{"compound": "Er2CoGa3", "space_group": "P63/mmc, no. 194", "method": "r²SCAN", "ρ [g/cm3]": 8.92, "signed distance to the hull of all other phases (positive above) [meV/atom]": -4, "Fermi-level density of states [per eV per atom]": 0.32}